Computed values

| Formula | Space group | System | Functional | Remark | Result | observed |
|---|---|---|---|---|---|---|
| Li4CdP2 | R-3m | (11-20)-oriented surface, 10.9 Å thick film | HSE06@PBE | - | computed minimum direct band gap 1.552 eV | - |
| Cd4S3O | Pm-3m | - | LDA | - | bulk modulus K 103 GPa | - |
| Ge2STe | Cm | (010)-oriented surface, 8.1 Å thick film | PBE | - | E_vac − E_CBM 4.00 eV | - |
| half-Heusler ZrCoBi | - | neutral Bi antisite on the Zr site, relative to the pure elements, supercell of 48 atoms | PBE | - | E_form 2.98 eV | - |
| YLuAl2O6 | R32 | - | MACE-MPA-0 (machine-learned potential) | - | atomic volume 10.2 Å³/atom | - |
| LaCuOSe | P4/nmm | S substituting for Se, 1 in 8 | AM05 | - | computed largest energy gap near the Fermi level 1.651 eV; computed HOMO-LUMO gap 1.651 eV | undoped LaCuOSe (ZrCuSiAs type, P4/nmm): band gap = 2.8 eV |
| HfTa2Nb3N6 | Pm | - | PBE | - | density of states within about 0.4 eV of the Fermi energy 0.275 states/eV per atom | - |
| silicon nitride (Si3N4) | - | film, in (0001) orientation,, approx. thickness 7 Å, Sb instead of the outermost N | LDA | - | IP 5.42 eV | - |
| HfSiC2 | P3m1 | Ga dopant on a Si site (site 1 of 2), 12.5% Ga doping | PBE | doubtful: the moment doesn't fit the electron count, so bands are partly filled on this k-mesh | total spin moment per cell 0.804 Bohr magnetons; largest local magnetic moment (spin contribution) 0.099 Bohr magnetons | - |
| HfSe | P-6m2 | (11-20)-oriented surface, 3.5 Å thick film | LDA | doubtful: it includes the strain energy of another functional's geometry | surface energy 1.49 J m⁻² | - |
| Ga2AsBi | R3m | Sn substituting for As, 1 in 13 | LDA | - | density of states within about 0.4 eV of the Fermi energy 0.131 states/eV per atom | - |
| Ta2NbWO8 | Imm2 | - | r2SCAN | doubtful: it includes the strain energy of another functional's geometry | formation energy from the elements -2.60 eV atom⁻¹ | - |